{"compound": "bare W(110) slab", "system": "pentakis(dimethylamido)tantalum adsorbed on a full inhibitor layer of aniline (bound by aniline → C6H6N* + ½ H2; 2.7 per nm²), lateral cell area: 1.48 nm²", "method": "r2SCAN+rVV10", "shortest distance from the molecule's H to an inhibitor's C [angstrom]": 2.64, "elevation of the precursor's Ta above the highest non-hydrogen atom of the undisturbed layer [angstrom]": 1.9, "q_Bader of the adsorbed molecule [e]": -0.01}
{"compound": "bare Cu(111)", "system": "reaction [C2H2N3]* + Ru(tmm)(CO)3 → [C2H2N3]Ru(tmm)(CO)2* + CO (Ru(tmm)(CO)3 = tricarbonyl(trimethylenemethane)ruthenium) at a full inhibitor layer of 1,2,4-triazole (bound by triazole → C2H2N3* + ½ H2; 5.4 per nm²), 1.48 nm² cell, gas at 10 Pa", "method": "transition-state theory on optB88-vdW//r2SCAN+rVV10", "remark": "not checked against measurements; an unconfirmed saddle; with estimated vibrations", "Arrhenius parameter Ea for the rate constant from the adsorbed state at 250 °C [eV]": 1.08, "log k (base 10, k in s⁻¹) for the surface reaction from the adsorbed state at 250 °C": 2.2, "common logarithm of the rate coefficient for the reverse process (per second) at 250 °C": 6.6, "decadic logarithm of the reaction probability per incident molecule at 250 °C": -10.9}
{"compound": "amorphous MoO3, OH coverage 4.1 nm⁻² (native MoOx model)", "system": "reaction Ru(EtCp)(NC4H4) → C11H12NRu* + H* (by C-H scission; Ru(EtCp)(NC4H4) = (ethylcyclopentadienyl)(pyrrolyl)ruthenium), 10 Pa gas pressure, 1.46 nm² cell", "method": "transition-state theory on HSE06-D3(BJ)//r2SCAN+rVV10", "remark": "r2SCAN+rVV10 missed its lab check on sticking probabilities; an upper limit; from a constrained structure, not a true saddle; its electronic state is in doubt; one patch of a glass that a learned potential made; with estimated vibrations", "log k (base 10, k in s⁻¹) for the surface reaction from the adsorbed state at 250 °C": -21.2}
{"compound": "bare Ru(0001)", "system": "reaction C7H18NSi* + H2O → SiMe3(NEt2) + OH* at a full inhibitor layer of (diethylamino)trimethylsilane (bound by SiMe3(NEt2) → SiC7H18N* + ½ H2; 1.9 per nm²), 1.57 nm² cell, gas at 10 Pa", "method": "transition-state theory on rev-vdW-DF2//r2SCAN+rVV10", "remark": "r2SCAN+rVV10 missed its lab check on layers' densities and losses", "common logarithm of the rate coefficient for the reverse process (per second) at 250 °C": 1.2, "decadic logarithm of the reaction probability per incident molecule at 250 °C": -9.7}